1. triclinic Cr1 F6 Ge2 (P-1), 2D form, 1 monolayer: DFT-HSE06 electron affinity χ 1.46 eV